Q: What does one-shot HSE06 on r2SCAN+rVV10 orbitals and geometries give for an unsupported (110) slab of rutile TiO₂ (space group P42/mnm) containing 6 cation layers (2×1 in-plane supercell, bare slab, 1 La replacing Ti plus 1 F replacing O in a 38 Å² cell, dopants one cation layer below the surface) (remark: not checked against measurements)?
A: The solution energy (taking up hexagonal La2O3 and HF and giving off rutile TiO2 and H2O) is 0.735 eV per La.